Within r²SCAN+rVV10, TlV3O8 (P2/c, monoclinic) is found to have an E_form of -2.3 eV per atom. Sc2Zr2GeS8 (P2_1/c, monoclinic) was studied in DFT (r2SCAN), where its E_form equals -1.7 eV per atom.